DFT results

Cr2UTcO8 in Cmmm, no. 65 was studied in r2SCAN+U, where its V/N equals 11.2 Å³ per atom.
Within r2SCAN, NaHfO(PO4) in C2/c, no. 15 is found to have a V/N of 12.6 Å³ per atom.
Within r2SCAN, Cu3ScSe3 in R-3 is found to have a V/N of 18.5 Å³ per atom.
Within r2SCAN, CaNiSn in P4/nmm, no. 129 is found to have a V/N of 22.4 Å³ per atom.